DFT results

* (110)-cut slab of B1-GaN (Fm-3m) with 12 cationic layers and vacuum on both sides, bare: r²SCAN on r²SCAN+rVV10 geometries (remark: not checked against measurements) energy of the crystal that it was cut from relative to the bulk wurtzite (P63mc) phase 929.5 meV per cation
* (110)-cut slab of B1-ZnO (Fm-3m) with 5 cationic layers and vacuum on both sides, bare: one-shot HSE06 on r²SCAN+rVV10 orbitals and geometries (remark: not checked against measurements) energy of the crystal that it was cut from relative to the bulk wurtzite (P63mc) phase 256.7 meV per cation